First-principles data

## Ni₃ZnSi [Pm3̄m]
SevenNet-0 (machine-learned potential) results
formation energy: 0.3 eV atom⁻¹

## Pd3Ni4 [R-3m], spins ferromagnetic
LDA results
remark: doubtful: it includes the strain energy of another functional's geometry
formation energy: 0.2 eV atom⁻¹

## Rb2CoTe2O6 [C2/m]
PBE+U results
formation energy: -1.6 eV atom⁻¹

## Cs₄SnS₄ [P4̄3m]
PBE results
formation energy: -1.0 eV atom⁻¹

## ordered HfS₁.₅Se₀.₅ [P3m1]
MACE-MPA-0+D3(BJ) (machine-learned potential) results
formation energy: -1.6 eV atom⁻¹

## Mg₂TlGa [F4̄3m]
r²SCAN results
formation energy: 0.1 eV atom⁻¹

## BeHg2Zn2Te5 [R3m]
PBE results
formation energy: -0.3 eV atom⁻¹

## iron tetrapolyvanadate (Fe₂V₄O₁₃) [Fmmm]
PBE+U results
formation energy: -2.0 eV atom⁻¹

## CuRhAs [P-62m]
r²SCAN results
formation energy: -0.2 eV atom⁻¹

## lead metastannate (PbSnO₃) [R32]
PBEsol results
remark: doubtful: it includes the strain energy of another functional's geometry
formation energy: -1.4 eV atom⁻¹

## PtCoNi₆ [P4/mmm]
PBEsol results
formation energy: 0.0 eV atom⁻¹

## In₂Al₂GaAs₅ [C2]
LDA results
remark: doubtful: it includes the strain energy of another functional's geometry
formation energy: -0.3 eV atom⁻¹

## Mn2HfTiO6 [R3]
r²SCAN results
remark: doubtful: it includes the strain energy of another functional's geometry
formation energy: -2.9 eV atom⁻¹

## TiTa₂NbN₄ [P2/m]
PW91 results
formation energy: -1.4 eV atom⁻¹

## Cd₃PSb [Pmm2]
PBEsol results
formation energy: 0.1 eV atom⁻¹

## TaMo₃SeTe₇, two-dimensional structure
PBE+D3(BJ) results
formation energy: -0.2 eV atom⁻¹

## GaVCGe [R3m]
revPBE results
remark: doubtful: it includes the strain energy of another functional's geometry
formation energy: 0.6 eV atom⁻¹

## Cu₂ZnZrS₄ [I4̄]
PET-OMat-S (machine-learned potential) results
formation energy: -0.8 eV atom⁻¹

## FeCoC₂O₆ [P1̄]
PBE+U results
formation energy: -1.7 eV atom⁻¹

## PbSnGe2 [P-4m2]
r²SCAN results
remark: doubtful: it includes the strain energy of another functional's geometry
formation energy: 0.1 eV atom⁻¹

## TiTaPtZn [P4mm]
r²SCAN results
formation energy: -0.4 eV atom⁻¹

## Cu₂InAlO₄ [P3̄m1]
r²SCAN+D3(BJ) results
formation energy: -1.7 eV atom⁻¹

## Hf₂ZrC₃ [Cmmm]
PBE results
formation energy: -1.0 eV atom⁻¹

## In₃Ga₂AlP₆ [C2]
PET-OMat-S (machine-learned potential) results
formation energy: -0.3 eV atom⁻¹

## ordered Ge₀.₂₅Si₀.₇₅O₂ [P312], P312 order with 38% unlike pairs
PBE results
remark: doubtful: it includes the strain energy of another functional's geometry
formation energy: -2.5 eV atom⁻¹

## PbAl₂SnO₆ [R32]
LAK results
remark: doubtful: it includes the strain energy of another functional's geometry
formation energy: -2.3 eV atom⁻¹

## Fe₄Co₃Pd [P4/mmm]
MACE-MPA-0 (machine-learned potential) results
formation energy: 0.0 eV atom⁻¹

## HfSiC₂ [P3m1]
PBEsol results
formation energy: 0.0 eV atom⁻¹

## LaCu₂ [P6/mmm]
PBE results
formation energy: -0.2 eV atom⁻¹

## PbCaRuO4 [I4mm]
MACE-MPA-0 (machine-learned potential) results
formation energy: -1.6 eV atom⁻¹

## NaYGe2O6 [P4/mmm]
LDA results
remark: doubtful: it includes the strain energy of another functional's geometry
formation energy: -2.4 eV atom⁻¹

## HfP₂S₆ [Fdd2]
PBEsol results
formation energy: -0.7 eV atom⁻¹